Simulation summary

Ta on the Si site at the Σ11 (113)[11̄0] symmetric tilt grain boundary in fluorite NiSi₂, Γ = 1/0.72 atoms/nm² / DFT (PBEsol) (remark: not checked against measurements) / segregation energy from its most stable form, off the lattice sites beside an empty Si site, in bulk NiSi2 (negative if bound) (most stable site): -1.53 eV